Calculated properties

| formula | system | theory | remark | result |
|---|---|---|---|---|
| gaseous SiH2(SH) | name: dihydrido(sulfanyl)silicon | r²SCAN-D4//ωB97X-D3(BJ) | not checked against measurements | first vertical ionization energy 8.27 eV; adiabatic IE 7.46 eV; vertical first electron affinity 0.80 eV; adiabatic electron affinity 1.57 eV; anion vertical detachment energy 2.18 eV |
| gaseous S3 | name: trisulfur | CCSD(T)//ωB97X-D3(BJ) | spin-contaminated | first vertical ionization energy 9.73 eV; adiabatic electron affinity 2.44 eV |